Calculated properties

Formula & Symmetry & Method & Electron Frohlich coupling & Electron polaron binding [meV] & Electron polaron mass [m_e] & Hole Frohlich coupling & Mean longitudinal polar phonon [meV] \\
\hline
KSeCN & P21/c & r2SCAN+rVV10 and r2SCAN & 3.35 & 77 & 1.5 & 7.06 & 22 \\